{"compound": "monoclinic La₂AlSi", "space_group": "P2₁/m", "system": "(110) surface plane, slab thickness = 10.0 Å", "method": "r2SCAN+SOC", "work function Φ [eV]": 2.7}
{"compound": "orthorhombic Pb₂CdS₃", "space_group": "Cmcm", "system": "(001) surface plane, slab thickness = 8.7 Å", "method": "MS1", "E_vac − E_CBM [eV]": 3.3}
{"compound": "trigonal Pd₂Cu₇", "space_group": "P-31m", "system": "(0001) surface plane, slab thickness = 12.5 Å", "method": "r2SCAN", "surface energy γ [J m-2]": 1.7}
{"compound": "tetragonal RuSn₂", "space_group": "I4/mcm", "system": "Pd substituting for Ru (Pd_Ru), 1/8 substitution", "method": "r2SCAN", "substitution energy E_sub [eV]": -0.9}
{"compound": "trigonal MnPbTeO₆", "space_group": "P312", "system": "neutral F in an interstitial position (Fᵢ), calculated in a cell of 27 atoms", "method": "HSE06", "remark": "not the ground state; doubtful: the moment doesn't fit the electron count, so bands are partly filled on this k-mesh", "theoretical maximum gap around the Fermi energy [eV]": 1.976, "theoretical HOMO-LUMO energy gap ΔE_HL [eV]": 0.000, "M_tot per cell [Bohr magnetons]": 8.25, "largest atomic spin magnetic moment [Bohr magnetons]": 2.727}
{"compound": "tetragonal RbMnCl₂Br", "space_group": "I4/mcm", "system": "neutral vacant Cl site (Va_Cl), calculated in a cell of 30 atoms", "method": "HSE06", "theoretical maximum gap around the Fermi energy [eV]": 4.237, "theoretical HOMO-LUMO energy gap ΔE_HL [eV]": 0.000}
{"compound": "monoclinic Pd₃Ni₂", "space_group": "C2/c", "method": "MEAM (force field)", "remark": "without LO-TO splitting", "maximum zone-center phonon frequency (no LO-TO splitting) [cm-1]": 232}
{"compound": "monoclinic RhSeI", "space_group": "P2₁/m", "system": "ultrathin sheet, 1 monolayer", "method": "SG4", "theoretical minimum direct band gap [eV]": 1.124}
{"compound": "monoclinic Sn₃Si₅C₃Ge₅", "space_group": "Pm", "system": "Bi substituting for Ge (Bi_Ge) (site 1 of 5), 1/10 substitution", "method": "PBEsol+D3", "density of electronic states g(E) within roughly 0.4 eV on either side of the Fermi level [states/eV per atom]": 0.153}
{"compound": "Cd3Zn3SeTe5", "space_group": "P1", "system": "Ag substituting for Cd (site 2 of 3), 1 in 6", "method": "PET-OMAD-S (machine-learned potential)", "substitution energy E_sub [eV]": 1.0}
{"compound": "trigonal Ta₄WC₂N₃", "space_group": "P3m1", "system": "Nb substituting for Ta (Nb_Ta) (site 2 of 4), 1/16 substitution", "method": "PBEsol", "density of electronic states g(E) within roughly 0.4 eV on either side of the Fermi level [states/eV per atom]": 0.289}
{"compound": "orthorhombic Co₃IrAlGa₃", "space_group": "Pmmm", "method": "PBEsol", "longitudinal acoustic velocity (polycrystalline average) [km/s]": 5.600, "v_t (polycrystal) [km/s]": 2.887, "Debye temperature from elastic constants [K]": 419.5}
{"compound": "orthorhombic LiVF₄", "space_group": "Cmmm", "system": "(100) surface plane, slab thickness = 9.6 Å", "method": "rMS-RPBEl", "work function Φ [eV]": 6.7}
{"compound": "LiNbO3-type LiUO₃", "system": "(11-20) surface plane, slab thickness = 5.4 Å", "method": "PBEsol", "VBM depth below vacuum [eV]": 3.4}
{"compound": "NbV2C", "space_group": "Cmcm", "system": "(010) surface, 4.4 Å film", "method": "optB88-vdW", "density of electronic states g(E) within roughly 0.2 eV on either side of the Fermi level [states/eV per atom]": 1.281}
{"compound": "Nb2Mn3Pt", "space_group": "R-3m", "system": "Ag substituting for Pt, 1 in 4", "method": "LDA", "density of electronic states g(E) within roughly 0.4 eV on either side of the Fermi level [states/eV per atom]": 1.190}
{"compound": "trigonal Hf₃S₅Te", "space_group": "P31m", "system": "neutral vacant Te site (Va_Te), calculated in a cell of 54 atoms", "method": "r2SCAN+D3(BJ)", "theoretical maximum gap around the Fermi energy [eV]": 1.052, "theoretical HOMO-LUMO energy gap ΔE_HL [eV]": 0.000}
{"compound": "tetragonal Ti₃ZnAl₂", "space_group": "P4/mmm", "system": "(110) surface plane, slab thickness = 7.9 Å", "method": "vdW-DF2", "density of electronic states g(E) within roughly 0.2 eV on either side of the Fermi level [states/eV per atom]": 1.208}
{"compound": "monoclinic MnCl₄", "space_group": "C2/c", "system": "neutral Cl self-interstitial (Clᵢ), calculated in a cell of 30 atoms", "method": "vdW-DF-C09", "M_tot per cell [Bohr magnetons]": 19, "largest atomic spin magnetic moment [Bohr magnetons]": 3.635}
{"compound": "tetragonal YSc₂N₃", "space_group": "P4/nmm", "system": "(100) surface plane, slab thickness = 6.5 Å", "method": "r2SCAN", "VBM depth below vacuum [eV]": 3.3}
{"compound": "monoclinic TiNi₂Te₃", "space_group": "P2₁/m", "system": "neutral vacant Te site (Va_Te) (next to 3 Ni and 1 Ti), supercell size: 24 atoms, reference: pure elements", "method": "r2SCAN+rVV10", "defect formation enthalpy ΔH_f [eV]": 3.0}
{"compound": "rhombohedral TiV₃O₆", "space_group": "R3m", "system": "Mg substituting for vanadium (Mg_V) (site 1 of 3), 1/9 substitution", "method": "r2SCAN", "remark": "doubtful", "spin polarization near E_F [%]": -0.76, "M_tot per cell [Bohr magnetons]": 4.173, "largest atomic spin magnetic moment [Bohr magnetons]": 1.435}
{"compound": "orthorhombic ZrSc₇Si", "space_group": "Fmm2", "method": "MACE-MPA-0 (machine-learned potential)", "polycrystalline shear modulus in the Voigt-Reuss-Hill approximation [GPa]": 33.36, "Hill Young's modulus E_H [GPa]": 85.45, "highest zone-center phonon frequency of the computed cell [cm-1]": 239.1, "enthalpy of mixing ΔH_mix from the I4/mmm end members Sc₈Si and Zr₈Si [meV/atom]": -2.028, "Hill-averaged Poisson ratio": 0.281, "longitudinal acoustic velocity (polycrystalline average) [km/s]": 5.518}
{"compound": "CeRuSiH", "space_group": "P4/nmm", "method": "PBEsol", "total magnetic moment per atom [μB/atom]": 0.1}